Crystal, Symmetry, Method, Remark, Result
MgSr2GeN, "P4/mmm, No. 123", r²SCAN, -, strontium 4d density of states at the Fermi energy per eV per strontium atom 0.17; germanium 4s density of states at the Fermi energy per eV per germanium atom 0.009; germanium 4p density of states at the Fermi energy per eV per germanium atom 0.92; nitrogen 2p density of states at the Fermi energy per eV per nitrogen atom 0.21
YSc3Mg12, P4/mmm, r²SCAN, -, yttrium 4d density of states at the Fermi energy per eV per yttrium atom 2.16; scandium 3d density of states at the Fermi energy per eV per scandium atom 2.36
Ga4IrNiSc2, "Amm2, No. 38", r²SCAN, -, width of the energy range where the principal components of Re ε differ in sign 0.00 eV; ⟨ε_2^inter⟩ (800–2500 nm) 29
C12H9N2O5PV, "P21/m, No. 11", HSE06, -, maximum magnitude of the atomic-sphere moment μ(V) 0.71 Bohr magnetons
LiAg2CuBr4, Pmn21, r2SCAN+rVV10, -, n-type DOS effective mass 0.28 m_0; 300 K effective density of conduction-band states N_C 3.8e+18 cm⁻³; energy separation to the next conduction band 1.80 eV; m_h 4.4 m_0; m_dh* 5.4 m_0; effective valence band density of states (300 K) 3.1e+20 cm⁻³
C10H22CoN4O16P4, "P-1, No. 2", r2SCAN+U+rVV10, -, electric field gradient (EFG) V_zz at cobalt nuclei 9.92 ×10²¹ V/m²; Co quadrupolar asymmetry parameter η_Q 0.46; Co NQCC (absolute value) 101 MHz; highest nuclear quadrupole resonance frequency of cobalt 21.1 MHz
IrCoCaAs2, "I-4m2, No. 119", HSE06, -, calculated band gap E_g 0.00 eV
ReTbBa2O6, "Fm-3m, No. 225", HSE06, 4f levels left out, calculated min. direct gap 1.28 eV
OsAlSrO6, "P312, No. 149", r²SCAN, -, calculated min. direct gap 0.41 eV; calculated energy gap including spin-orbit interaction 0.23 eV
TaHPo2, "R3m, No. 160", r2SCAN+rVV10, -, effective mass of conduction electrons within the a–b plane 0.54 m_0; m_e*[001] 0.39 m_0
Zn3Ba, "P63/mmc, No. 194", r²SCAN, -, barium 5d density of states at the Fermi energy per eV per barium atom 0.88; zinc 3d density of states at the Fermi energy per eV per zinc atom 0.005
Bi2Y, "Pnma, No. 62", r2SCAN+rVV10, -, "plasma energy ħω_p 3.08 eV; square root of the mean-square Fermi velocity 4.47 ×10⁵ m/s; ρλ 24.5 ×10⁻¹⁶ Ω m²; ω_p,min 2.31 eV; maximum plasma energy ħω_p 3.60 eV; product of resistivity and electron mean free path along the most favourable axis 19.9 ×10⁻¹⁶ Ω m²"